First-principles data

| Formula | Space group | System | Functional | Surface energy per unit area [J/m^2] |
|---|---|---|---|---|
| MgCd₄S₃Se₂ (112̄0) | R3m | 8.3-Å-thick slab | DFT-PBEsol | 0.40 |
| VOF | P41212 | (001) surface, 4.6 Å film | DFT-PBEsol | 1.47 |